crystal  symmetry  theory  capacity on filling it with Li [mAh/g]
trigonal GdFe3(BO3)4  No. 152  r²SCAN+U  93
rhombohedral Mn2FeTaO6  No. 146  r²SCAN+U  60
tetragonal K3U2O7  No. 139  r2SCAN meta-GGA  38